First-principles data

We ran r2SCAN+rVV10//rev-vdW-DF2 on Co(CO)3(NO) on Al/Co-terminated CoAl(110) with 4.4 preadsorbed CH3 per nm² (surface cell area 0.91 nm²) (remark: the same calculation in rev-vdW-DF2 missed its lab check on clean surfaces; the layer rearranges into a higher form than its reference, and a lower one may exist; an adsorbed state may be short-lived; the slab's lower magnetic state isn't used) and found that its change in adsorption energy relative to the clean surface (positive = weaker binding) is 0.40 eV.

When N on O's site next to Sc on Hf's site in HfZrO4 (space group Pc) (polar orthorhombic phase, Hf and Zr in alternate (001) planes, charge +1, at a 3-fold site of O, C1 symmetry, atom: the defect's N, with 1 O, 1 Sc and 1 Zr as neighbours) is calculated with r2SCAN, the highest local vibrational mode (LVM) frequency with only this atom allowed to move is 736 1/cm, the middle principal Einstein frequency of the atom with the rest of the lattice held fixed is 620 1/cm and the single-atom vibrational frequency in the softest direction with all other atoms frozen is 329 1/cm.

We ran r2SCAN ΔSCF on r2SCAN+rVV10 geometries on a C atom (in CH3; bonded to 3 H, and to Ga of the surface) of reacted AlMe2(OiPr) (split into C4H10AlO (on Ga and O) and CH3 (on Ga)) on bare β-Ga2O3(010) (coverage 0.73 per nm²) (remark: its lab check passed, but had no case like this; the surface is metastable, as it has a lower form; other products may be lower) and found that its C 1s binding energy (referenced to the vacuum level of the adsorbate-free surface, calibrated to one measured line) is 289.53 eV.

When an O atom (neighbours Zn at 1.94 Å (which has 4 O), In at 2.05 Å (3 O), In at 2.14 Å (5 O); 4.84 Å from the defect) at an O vacancy holding one H (charge 0; as H on metal; the missing O was bonded to 2 In and 2 Zn; nearest metals Zn at 1.8 Å, Zn at 2.1 Å, In at 2.5 Å, In at 2.8 Å and In at 3.1 Å) in amorphous In-Zn oxide (In:Zn = 2:1) is calculated with r2SCAN (remark: a learned potential made the glass; it may ionize in a larger cell; this form is never the stable one in HSE06), the Ns↑ − Ns↓ in the atom's PAW sphere is 0.007 electrons and the p contribution to the atom's net spin in its projector augmented-wave (PAW) sphere is 0.058 electrons.

When P on Si's site next to a vacancy of Hf in HfSiO4 (space group I41/amd) (charge -1, atom: O with 1 O at 1.49 Å and 1 Si at 1.70 Å, 1.9 Å from the defect) is calculated with PBEsol ΔSCF on r2SCAN geometries (remark: such values missed their lab check; less sure, as charge may have moved towards the hole), the ΔBE(O 1s) vs. defect-free bulk is 1.36 eV.

We ran r2SCAN+rVV10//rev-vdW-DF2 on the reaction Al(EtCp)I2* → Al(EtCp)I* + I* on Al/Ir-terminated IrAl(110) (remark: the same calculation in rev-vdW-DF2 missed its lab check; DFT didn't follow the whole path) and found that its Ea,app (from the gas-phase reactant) is -4.13 eV.

We ran r2SCAN on iodine interstitial migration in titanium disilicide (space group Fddd, no. 70) (between jumps I replaces a lattice Si and forces it out, taken at the rate-limiting saddle for 3D migration, where I adjoins 4 Si and 5 Ti and host Si lies off the regular sites) and found that its minimum I-Si distance is 2.58 Å, its minimum I-Ti distance is 2.59 Å and its I–vacancy distance (vacancy on the nearest ideal Si site) is 1.43 Å.

We ran G0W0@ωB97X-D3(BJ)//ωB97X-D3(BJ) on gaseous V(iPr)Cl3 (name: trichloro(isopropyl)vanadium) (remark: not checked against measurements) and found that its binding energy of occupied level 19 counted down from the HOMO, degenerate levels counted once is 16.2 eV, its binding energy of occupied level 20 counted down from the HOMO, degenerate levels counted once is 19.8 eV, its binding energy of occupied level 21 counted down from the HOMO, degenerate levels counted once is 23.0 eV, its binding energy of occupied level 22 counted down from the HOMO, degenerate levels counted once is 24.5 eV, its binding energy of occupied level 23 counted down from the HOMO, degenerate levels counted once is 24.9 eV and its binding energy of occupied level 24 counted down from the HOMO, degenerate levels counted once is 24.9 eV.

When antipolar orthorhombic (Pbca) Hf0.5Zr0.5O2 with Sc on 9.38% of the cation sites and P on 9.38% of the cation sites (stress-free, one quasi-random Hf13Zr13Sc3P3O64 cell) is calculated with PBEsol (remark: not checked against measurements), the calculated band gap (counting any defect levels) is 3.5 eV.

We ran LAK on r2SCAN geometries on a Zn atom (bonded to 4 O; 3.89 Å from the defect) at an O vacancy (charge +2; the missing O was bonded to 2 Ga and 2 Zn; nearest metals Ga at 2.2 Å, Zn at 2.4 Å, Zn at 2.5 Å, Ga at 2.6 Å and Ga at 3.2 Å) in amorphous GaZnO_x (Ga/Zn = 1/1) (remark: such values missed their lab check; a learned potential made the glass; the sign means little, as η is near 1) and found that its ⁶⁷Zn NQCC (C_Q) is -21.9 MHz.

When the removal of one surface atom as CO2(g) on 4H-SiC(000-1) surface with every top C atom bearing one H, once 2.0 O/nm² have been adsorbed (0.98 nm² surface cell) is calculated with HSE06//r2SCAN+rVV10 (remark: not checked against measurements; a rebuilt layer, which a real surface needn't reach; an upper bound; on the hexagonally stacked one of this polytype's two terraces), the ΔE_removal at the most favorable site found, with any ligands drawn from the surface is 5.88 eV.

When an O atom (bonded to 1 In and 3 Zn at 1.95 to 2.09 Å) in amorphous InZnO_x (In/Zn = 1/2) (pristine, quenched model 4) is calculated with r2SCAN with semicore states (remark: such values missed their lab check; a learned potential made the glass), the ¹⁷O quadrupolar coupling constant C_Q is 1.00 MHz.

We ran transition-state theory on PBEsol with r2SCAN+rVV10's prefactor on Sb_1 on Pt(100) (remark: the same calculation in r2SCAN+rVV10 missed its lab check on barriers) and found that its k_hop per path along the easiest direction (T = 25 °C) is 6.4e-09 s⁻¹, its k_hop per path along the easiest direction (T = 100 °C) is 8.9e-05 s⁻¹, its k_hop per path along the easiest direction (T = 250 °C) is 4.7 s⁻¹ and its k_hop per path along the easiest direction (T = 400 °C) is 1900 s⁻¹.

We ran r2SCAN on a Zn atom (with a share of the trapped electrons; neighbours O at 1.93, 1.98 and 2.05 Å; nearest metal In at 2.56 Å; 2.19 Å from the defect) at an O vacancy holding one H (charge -1; as H on metal; the missing O was bonded to 2 In, 1 Ga and 1 Zn; nearest metals Ga at 2.1 Å, In at 2.2 Å, Zn at 2.2 Å, In at 2.4 Å and Zn at 3.2 Å) in amorphous phase of In-Ga-Zn-O with 1:3:2 cation stoichiometry (remark: not checked against measurements; a learned potential made the glass; it may ionize in a larger cell; metals trap two of the electrons, and in HSE06 such forms are almost never as stable as charge +1; without the cell's charged background, about 0.2 eV higher per unit of positive charge; with the core hole its sign may differ) and found that its Zn 1s binding energy shift without final-state effects, relative to the Zn average in the defect-free film is 0.15 eV and its ΔEB(Zn 1s, initial state) with respect to the same site in the defect-free cell is 0.01 eV.

We ran TASK on interstitial O near the interface of Al2SiO5 on GaN(0001) (5.4 Å into the GaN from interface 2, the N face, (000-1), of GaN against Al2SiO5, bonded to 4 Ga at charge +2, bonded to 3 Ga at charge -2) (remark: one site in one model; includes a wider rearrangement of the stack; the defect moves or rebonds away from this site; the same calculation in HSE06 missed its lab check) and found that its spacing of the (q/q−1) and (q+1/q) charge transition levels, U_eff = ε(q/q−1) − ε(q+1/q), at q = +1 is 0.00 eV and its spacing of the (q/q−1) and (q+1/q) charge transition levels, U_eff = ε(q/q−1) − ε(q+1/q), at q = 0 is 1.73 eV.

We ran r2SCAN+rVV10 on an unsupported orthorhombic SnO2(001) film (α-PbO2 type, Pbcn, 2 cation layers) (Miller indices referred to a 4.7 × 5.7 × 5.2 Å cell, clean surface) (remark: not checked against measurements; the film left that phase as it relaxed, and what it became depends on the search) and found that its avg. bond length (cation layer no. 1 from the surface, top/bottom avg.) is 2.038 Å.

When a random distribution of In on the W sublattice of tungsten (space group Im-3m, no. 229) (12.0 defects per 100 lattice sites, static lattice, directionally averaged) is calculated with r2SCAN + Kubo-Greenwood on PBEsol geometries (remark: spin-orbit coupling, which is left out, would probably raise it), the residual resistivity ρ0 is 156 μΩ-cm and the residual electrical resistivity normalized by defect concentration is 13 μΩ cm per % of sites.

When a Zr atom (bonded to 6 O at 2.00 to 2.40 Å and 1 Al at 3.20 Å; 2.0 Å from the defect's centre; 0.4 Å into the amorphous ZrO2 from the interface) at an O vacancy (charge +1; spin moment 1 μB; 0.5 Å into the amorphous Al2O3 from the interface) in a stack of amorphous Al2O3 capped with amorphous ZrO2 is calculated with PBEsol ΔSCF on HSE06 geometries (remark: atoms' shifts narrowly missed their lab check; one small model of the interface; the mean of any spin-split line), the ΔEB(Zr 3d) referenced to the average line position inside the a-ZrO2 layer without the defect is 0.16 eV.

We ran HSE06-D3(BJ)//r2SCAN+rVV10 on the etch step (*N)3Si(NH2) + HCl(g) → (*N)3SiCl + NH3(g) (HCl replacing NH2) on β-Si3N4(10-10) with 4.5 NH2 and 4.5 NH per nm² (1.32 nm² cell) (remark: r2SCAN+rVV10 missed its lab check on barriers; a higher saddle may lie on the way; a lower path may exist; a proton is already shared or passed in the adsorbed state; the saddle covers only a later part of the step) and found that its intrinsic activation barrier (referenced to the adsorbed reactants) is 1.43 eV.

We ran r2SCAN+rVV10 on a one-layer AgGaP2Se6 sheet adopting the CuInP2S6 structure (optimized from a polar starting geometry) (remark: this method missed its lab check; it has no polar well) and found that its upward off-centering of the mobile cation from the layer center is 0.000 Å.

When the Al_Ga–Zn_Ga center in gallium nitride (charge 0, spin 1/2, about C1 symmetry, nucleus: Al with 4 N at 1.86 to 1.91 Å, part of the defect, 3.83 Å from the atom with the most spin) is calculated with DD-PBE0 on HSE06 geometries, the ²⁷Al nuclear quadrupole coupling constant (NQCC) is -2.67 MHz and the site spin magnetisation (Voronoi-cell integration) is -0.001 electrons.

When an O atom (bonded to 1 In and 2 Ga; 2.95 Å from the defect) at interstitial H (charge -1; as H on metal; nearest metals In at 1.7 Å, Ga at 2.3 Å, Ga at 2.7 Å, Ga at 2.9 Å and Ga at 3.0 Å) in amorphous InGaO_x (In/Ga = 1/5) is calculated with r2SCAN (remark: such values missed their lab check; a learned potential made the glass; usually not the lowest form at this charge; includes a lasting rearrangement of the glass; the sign means little, as η is near 1), the ¹⁷O quadrupolar coupling constant C_Q is 5.94 MHz and the quadrupole asymmetry parameter η is 0.97.

We ran r2SCAN+rVV10//rev-vdW-DF2 on the surface step Ir(acac)2* + O* → Ir(acac)* + CH3C(O)2CHC(CH3)O* on the iridium (100) surface (acac: acetylacetonate) (remark: this method puts whole depositions too far uphill) and found that its reaction energy for separately adsorbed reactants and products is -0.13 eV.

We ran HSE06+D3(BJ)//r2SCAN+rVV10 on Au_6/TiO2(110) (rutile, clean surface) (unreacted adsorbed state) (remark: the same calculation in r2SCAN+rVV10 missed its lab check; depends on the slab's thickness) and found that its E_upright/heaped − E_flat is -0.13 eV.

We ran harmonic transition-state theory on r2SCAN+rVV10//rev-vdW-DF2 on *Al(CH3)3Cl → *Al(CH3)3 + *Cl on theta-CuAl2(001) (Al-terminated) (remark: the same calculation in rev-vdW-DF2 missed its lab check on barriers) and found that its log10 k_fwd (s⁻¹) at 200 °C is 7.1, its log10 k_fwd (s⁻¹) at 300 °C is 7.8, its log10 k_fwd (s⁻¹) at 400 °C is 8.2 and its log10 of the reverse reaction rate per site in s⁻¹ at unit coverages and 300 °C is 5.9.

When the reaction Ti(N(CH3)2)2Cl2* → Ti(CH3NCH2)(N(CH3)2)Cl2* + H* on Al-terminated Al3Ti(110) precovered with 7.1 CH3 per nm² (surface cell area 1.4 nm²) is calculated with harmonic transition-state theory on r2SCAN+rVV10//rev-vdW-DF2 (remark: the same calculation in rev-vdW-DF2 missed its lab check on clean surfaces' barriers; the layer has a lower arrangement that the search missed; the program warned about an electronic state; the search may have missed a lower arrangement of the layer; the layer is metastable; may be too fast, as any rise to the separated fragments isn't counted), the log10 of the reactive sticking coefficient at 300 °C, neglecting site blocking by the layer is -17.5.

We ran r2SCAN on O_i near the SiO2/4H-SiC(1-100) interface (0.0 Å into the 4H-SiC from interface 2, bonded to 2 Si at charge +1, bonded to 2 Si at charge -2) (remark: one site in one model; its rebonding leaves an atom further out short of a bond; the defect moves or rebonds away from this site; its depth differs with its charge; the same calculation in HSE06 missed its lab check) and found that its spacing of the (q/q−1) and (q+1/q) charge transition levels, U_eff = ε(q/q−1) − ε(q+1/q), at q = -1 is -1.31 eV.

We ran optB88-vdW//rev-vdW-DF2 on the reaction Al(EtCp)I2* → AlI2* + (EtCp)* on Al-terminated Ni2Al3(10-11) (remark: the same calculation in rev-vdW-DF2 missed its lab check; an adsorbate's ring lies on the surface, and has nearly left its metal) and found that its Ea from the adsorbed reactant is 0.62 eV.

When the Mg_Al–Mg_Al center in corundum (alumina) (charge 0, spin 1, about Ci symmetry, nucleus: O with 3 Al at 1.82 to 1.94 Å and 1 Mg at 1.94 Å, 2.86 Å from the atom with the most spin, mean of 2 alike) is calculated with PBEsol on HSE06 geometries, the Fermi contact hyperfine coupling a_iso of ¹⁷O is -0.22 MHz, the uniaxial hyperfine constant b of the oxygen-17 nucleus (A∥ = a + 2b) is -3.29 MHz, the CQ(¹⁷O) is 2.51 MHz and the site spin magnetisation (Voronoi-cell integration) is 0.042 electrons.

We ran ωB97X-D3(BJ) on the gas-phase protolysis Ru(CH2CHCH2)2(cod) + HCOOH → Ru(CH2CHCH2)(HCOO)(cod) + CH3CHCH2 (cod: 1,5-cyclooctadiene) and found that its newly formed Ru–O bond distance in product 1 is 2.17 Å, its Ru-O Mayer BO (bond formed, product 1) is 0.90, its partial atomic charge (Hirshfeld) on Ru in product 1 is 0.46 e, its H-C distance (new bond, second product) is 1.10 Å and its Mayer's bond order for the new hydrogen-carbon bond in the second-listed product is 0.96.

We ran r2SCAN on a Zn atom (bonded to 4 O; 3.25 Å from the defect) at an O vacancy (charge 0; the missing O was bonded to 3 Ga; nearest metals Ga at 1.4 Å, Ga at 1.9 Å, Ga at 2.7 Å, Zn at 3.2 Å and Ga at 3.5 Å) in amorphous GaZnO_x (Ga/Zn = 2/1) (remark: not checked against measurements; a learned potential made the glass; with the core hole its sign may differ) and found that its Zn 1s binding energy shift without final-state effects, relative to the Zn average in the defect-free film is -0.34 eV and its ΔEB(Zn 1s, initial state) with respect to the same site in the defect-free cell is -0.10 eV.

We ran r2SCAN on Ag on Zn's site next to Cl on S's site in zinc-blende ZnS (space group F-43m) (in its lowest form at each charge) (remark: not checked against measurements) and found that its relaxation volume at charge +1, Fermi level at the top of the valence band is 13.6 Å^3, its V_rel (q = +1, EF = CBM) is 23.0 Å^3, its minimum dE_f/dε over defect orientations for biaxial tensile strain in the (001) plane, q = +1, EF at the VBM is -85 meV/%, its max. slope of formation energy vs. (001) biaxial tensile strain across orientational variants of the defect, q = +1, EF = VBM is -38 meV/%, its rate of change of the formation energy with uniaxial-stress tensile strain along [110], q = +1, Fermi energy at the valence band edge, lowest value over orientations is -59 meV/% and its max. dE_f/dε over orientations (uniaxial stress ∥ [110], tensile ε > 0, q = +1, EF = E_VBM) is -7 meV/%.